DFT results

We ran rev-vdW-DF2 on CCHO* + O* -> CCO* + OH* on Ru (101̄5) (remark: not checked against measurements) and found that its reaction energy (each species adsorbed separately) is 0.49 eV.

We ran r2SCAN+rVV10//rev-vdW-DF2 on MoF₂* → MoF* + F* on Mo(110) precovered with 6.2 O/nm² (1.12 nm² cell) (remark: this method puts whole depositions too far uphill; the layer rearranges into a higher form than its reference, and a lower one may exist) and found that its reaction energy (each species adsorbed separately) is -0.02 eV.